Q: What does PET-MAD-S 1.6 (machine-learned potential) give for trigonal Ag5LiF6 (#164) ((0001)-plane biaxial strain: -3%)?
A: The ΔE vs. the undeformed cell is 5.008 meV atom⁻¹ and the average in-plane stress (σxx + σyy)/2 (tensile > 0) is -2.195 GPa.

Task: estimate the GGA-PBEsol result for Mg3ZnO4 (Pm-3m).
Answer: K0 168 GPa

Q: What does EDIP (force field) give for zinc-blende carborundum ((110)-plane biaxial strain: +2.25%)?
A: The ΔE vs. the undeformed cell is 15.82 meV atom⁻¹ and the average in-plane stress (σxx + σyy)/2 (tensile > 0) is 10.58 GPa.

Q: What does GGA-PBEsol give for monoclinic Cs3BrI2 (#12)?
A: The calculated Eg^dir is 3.893 eV.

Measurements on SnCu (P63/mmc) find a = 4.198, c = 5.096 Å (NiAs type, 298 K).
Task: estimate the GGA-PBEsol result for NiAs-type SnCu (#194).
Answer: a-axis lattice constant 4.119 angstrom, lattice constant c 4.987 angstrom, ρ 8.259 g/cc, ⟨dNN⟩ 2.589 angstrom, shortest Sn–neighbor distance in the first coordination shell 2.685 angstrom and maximum distance from Sn to its first-shell neighbors 2.685 angstrom

Task: estimate the GGA-PBE result for trigonal ordered InP0.5Sb0.5 (#156) (constrained to the In2PAs lattice).
Answer: lowest ω_opt(Γ) (< 0 if imaginary) 11.68 cm-1

Task: estimate the PBE+D3(BJ) result for orthorhombic MoAsI (#62) (pressure: 2 GPa).
Answer: atomic volume 22 Å³/atom

Task: estimate the PBE+D3(BJ) result for rhombohedral AlGaSe2Te (#160) (constrained to the SbGaSe2Te lattice).
Answer: calculated bandgap 0.0 eV

Task: estimate the GGA-PBE result for orthorhombic Y3NiSi2 (#62).
Answer: a-axis lattice constant 11.26 angstrom, unit-cell edge length b 4.113 angstrom and lattice constant c 11.30 angstrom

Q: What does MACE-MPA-0 (machine-learned potential) give for Bi5Sb3 (R3m) (at 3 GPa)?
A: The atomic volume is 32 Å³/atom.

Q: What does r²SCAN give for Ti2TaNbAl12 (Pmmm) (-2% uniaxial strain along [100])?
A: The calculated bandgap is 0.0 eV.

Task: estimate the RPBE result for Hf4CN3 (Pm-3m) (at 7.5 GPa).
Answer: electronic density of states near the Fermi level (within about 0.2 eV) 0.259 states/eV per atom, Voigt–Reuss–Hill shear modulus 185.3 GPa, Young's modulus E in the Hill approximation 456.6 GPa, C11 615.5 GPa, C12 117.6 GPa and C44 151.9 GPa

Experimentally, C (Fd-3m) has a highest zone-centre phonon of 1332 cm⁻¹ (diamond, single crystal, T2g, Raman).
Task: estimate the BLYP result for cubic diamond (carbon) (remark: without LO-TO splitting).
Answer: ω_max(Γ) 1266 cm-1

Task: estimate the PBE+U result for Cs3CoBr5 (I4/mcm).
Answer: largest local magnetic moment (spin contribution) 2.636 Bohr magnetons

Q: What does r²SCAN give for monoclinic In6PAs4Sb (#6) ((001)-plane biaxial strain: +1%)?
A: The ΔE vs. the undeformed cell is 2.075 meV atom⁻¹ and the average in-plane stress (σxx + σyy)/2 (tensile > 0) is 1.141 GPa.

Task: estimate the HSE06 result for tetragonal Ga3AsSb2 (#119).
Answer: calculated Eg^dir 0.699 eV